DFT results

Crystal; Space group; System; Theory; E_surf [J/m^2]
(1 1 0)-oriented Sc5Co2 surface; No. 15; 10.8 Å slab; DFT-r2SCAN; 1.5
(1 0 0)-oriented Y2Co2Ga surface; No. 65; 3.7 Å slab; MACE-MPA-0 (machine-learned potential); 1.2